Ga2Au [Fm-3m, #225] was studied in revPBE+D3, where its bulk modulus B equals 86 GPa.

CdCl2-type CoCl2 was studied in PBEsol (remark: in its own antiferromagnetic order), where its total magnetic moment per atom equals 0.00 μB per atom.